DFT results

Be5Fe (F-43m), spins alternating (001) planes by r²SCAN → calculated band gap 0.00 eV